With r2SCAN+rVV10, we obtain for ZrTiS4 in P2/m a K0 of 40 GPa. With r2SCAN shifted to the HSE06 gap, we obtain for Ag1 Cl6 In1 Li2 in #146 a static index of refraction (electronic only) of 1.83, an ε∞ of 3.34, a refractive index at 589 nm of 1.87, a double refraction at long wavelengths of 0.006, a Δn at 589 nm of 0.005 and an Abbe's number of 31. Calculations on Ga1 Ru2 Ti1 in #123 with r2SCAN yield a shortest Ru–Ga bond length of 2.62 Å and a shortest Ru–Ti bond length of 2.62 Å. With HSE06, we obtain for C9H10N2OS in P21 a calculated bandgap energy of 3.60 eV. With r2SCAN+rVV10, we obtain for Mn1 Pa2 S6 Tl2 in #12 a shortest Mn–S bond length of 2.61 Å, a shortest Pa–S bond length of 2.73 Å and a shortest Tl–S bond length of 3.20 Å. Calculations on Ag15 Ga4 In1 in #123 with r2SCAN yield a density of states at the Fermi level of 0.29 per eV per atom. With r2SCAN+rVV10, we obtain for At3 Cs1 Ge1 in #160 an ab-plane hole mass of 0.25 m_0 and an effective mass of holes in the c direction of 0.093 m_0. Calculations on cadmium selenide in #186 with r2SCAN+rVV10 yield an elastic modulus c11 of 74.4 GPa, an elastic modulus c12 of 47.3 GPa, an elastic modulus c13 of 39.9 GPa, an elastic modulus c33 of 83.0 GPa and an elastic modulus c44 of 12.3 GPa. Calculations on N1 S1 Zr4 in #109 with r2SCAN yield an average volume of zirconium atoms by Bader partitioning of 19.1 Å^3, an average volume of nitrogen atoms by Bader partitioning of 13.1 Å^3 and an average volume of sulfur atoms by Bader partitioning of 21.8 Å^3. With r2SCAN+U, we obtain for Ba1 O12 Ti6 in #2 an absolute difference between majority- and minority-spin VBM energies of 2.79 eV and an opposite-spin conduction band edge above the CBM of 0.09 eV. With r2SCAN, we obtain for Cu1 Ga1 Pd2 in #139 an average volume of palladium atoms by Bader partitioning of 16.0 Å^3, an average volume of copper atoms by Bader partitioning of 11.1 Å^3 and an average volume of gallium atoms by Bader partitioning of 11.7 Å^3. Calculations on Al1 O8 Te2 V1 in #14 with r2SCAN+rVV10 yield a valence-band density-of-states effective mass of 11 m_0, a Nv at 300 K of 8.7e+20 cm^-3 and a VB1–VB2 splitting of 0.00 eV. Calculations on CsH2AsO4 in Fdd2 with r2SCAN yield a calculated bandgap energy of 4.87 eV. Calculations on CuAlCl4 in Pna21 with r2SCAN+rVV10 yield a hole eff. mass (a direction) of 20 m_0, a mh* along b of 21 m_0 and an effective mass of holes in the c direction of 25 m_0. With r2SCAN, we obtain for Cu12Zn3Ge in P4/mmm a Drude plasma frequency of 7.39 eV, a root-mean-square Fermi velocity of 9.35 ×10⁵ m/s, a ρ0λ product of 8.70 ×10⁻¹⁶ Ω m², a minimum unscreened plasma frequency of 7.00 eV, a ħω_p (max) of 7.58 eV and a ρλ product along the best axis of 8.31 ×10⁻¹⁶ Ω m². With r2SCAN, we obtain for Cu2FeAl in P4/mmm a CIELAB lightness L* of 84, an a* of 3, a colour coordinate b* of 0.00 and a CIELAB chroma of 3.